compound, space group, method, directionally averaged hole effective mass (harmonic mean) [m_0]
RbInI2, C2/c, TASK, 0.607